Crystal  Space group  Case  Functional  Result
Sr3CaPd  Pm-3m  -  r2SCAN, for the best-conducting or the mean polarisation  energy of the lowest plasmon for the best-conducting or the mean polarisation 5.52 eV
TeCl3F3  R3  element: Cl  r2SCAN+D4, harmonic  lowest optical phonon at Γ (negative if imaginary) by r2SCAN 51 cm⁻¹; highest phonon at Γ without the LO shift by r2SCAN 642 cm⁻¹; lowest phonon among the waves that double the cell (negative if imaginary) by r2SCAN 16 cm⁻¹; most imaginary phonon (negative, or 0 if there is none) by r2SCAN 0 cm⁻¹; top of the phonon spectrum by r2SCAN 667 cm⁻¹; mean phonon frequency by r2SCAN 247 cm⁻¹